Simulation summary

* Ba$_{3}$Si$_{5}$ (P$\bar{6}$2m): r2SCAN meta-GGA formation energy -0.46 eV/atom
* AlGaSb$_{2}$ (P2/m): PET-OMAD-S (machine-learned potential) formation energy -0.01 eV/atom
* K$_{4}$NaCsI$_{6}$ (C2/m): rev-vdW-DF2 (remark: doubtful: it includes the strain energy of another functional's geometry) formation energy -1.70 eV/atom
* PtPd$_{3}$Sr$_{4}$As$_{4}$ (C2): optB88-vdW (remark: doubtful: it includes the strain energy of another functional's geometry) formation energy -1.00 eV/atom
* SnGeSeTe (P2$_{1}$/m): rVV10 formation energy -0.23 eV/atom
* La5AgS8 (F-43m): PET-OMAD-S (machine-learned potential) formation energy -1.71 eV/atom
* Tl$_{4}$CdSb$_{4}$Se (R3m): LAK (remark: doubtful: it includes the strain energy of another functional's geometry) formation energy -0.03 eV/atom
* TiCrSiC$_{3}$ (P3m1): MACE-MPA-0 (machine-learned potential) formation energy 0.06 eV/atom
* GaBa$_{3}$N$_{3}$ (P6$_{3}$/m): DFT (PBEsol) formation energy -0.63 eV/atom
* HgPb$_{4}$S$_{2}$Se$_{3}$ (R3m): DFT (PBEsol) formation energy -0.28 eV/atom
* AlRu$_{4}$Nb$_{3}$ (Cmmm): SOGGA formation energy -0.38 eV/atom
* ZnMg$_{3}$O$_{4}$ (Pm$\bar{3}$m): r2SCAN meta-GGA formation energy -2.67 eV/atom
* Ti$_{2}$CSi (P6$_{3}$/mmc): PET-OMAD-S (machine-learned potential) formation energy -0.90 eV/atom
* SnCuHf$_{2}$ (P4/mmm): optPBE-vdW formation energy -0.16 eV/atom
* Al$_{2}$Rh$_{3}$Fe (P4/mmm): SevenNet-l3i5 (machine-learned potential) formation energy -0.73 eV/atom
* InBa$_{3}$O (Pm$\bar{3}$m): HSE06 hybrid DFT (remark: doubtful: it includes the strain energy of another functional's geometry) formation energy -1.26 eV/atom
* MgCdZn2Te4 (Amm2): r2SCAN meta-GGA formation energy -0.67 eV/atom
* Al$_{4}$N$_{3}$P (P$\bar{4}$3m): PET-OMat-S (machine-learned potential) formation energy -0.97 eV/atom
* FrScSe2 (R-3m): PET-MAD-S 1.6+D3(BJ) (machine-learned potential) formation energy -1.78 eV/atom
* Zn$_{3}$SeC$_{3}$ (P$\bar{6}$m2): r2SCAN meta-GGA formation energy 0.65 eV/atom
* Zn$_{3}$CdSe$_{4}$ (Pm): HSE06 hybrid DFT (remark: doubtful: it includes the strain energy of another functional's geometry) formation energy -0.82 eV/atom
* Cu$_{4}$Nb (I4/m): MS2 (remark: doubtful: it includes the strain energy of another functional's geometry) formation energy 0.11 eV/atom
* Al4PAs3 (Pm): DFT (PBEsol) formation energy -0.46 eV/atom
* Pb$_{2}$CGe (P6$_{3}$mc): DFT-LDA formation energy 1.02 eV/atom